{"formula": "freestanding Hf0.5Zr0.5O2 membrane with (111) faces and 5 cation layers, derived from the polar oIII polymorph (Pca2_1)", "case": "[001] polar axis, Hf and Zr on alternating atomic planes, coverage per 45 Å² of 1 NH2⁻ (positive face) and 1 H⁺ (negative face)", "xc": "one-shot HSE06 on r2SCAN+rVV10 orbitals and geometries", "remark": "not checked against measurements; sensitive to the arrangement of H; the k-mesh can miss a band edge", "ionization energy at the positive polar face [eV]": 6.80, "IP on the negative side of the polarization [eV]": 6.59, "electron affinity of the positive polar surface [eV]": 1.62, "E_vac − E_CBM at the negative polar face [eV]": 1.40, "calculated bandgap energy (counting any surface states) [eV]": 5.18}
{"formula": "TaN", "sg": "P-62m", "case": "interstitial F atom (F_i), p(F2) = 1 bar, compound formation neglected", "xc": "RPBE on rescaled r2SCAN geometries", "remark": "not checked against measurements", "log10 of the fluorine solubility (atoms per host atom) at 400 °C": -2.7, "log10 of the fluorine solubility (atoms per host atom) at 800 °C": -3.6}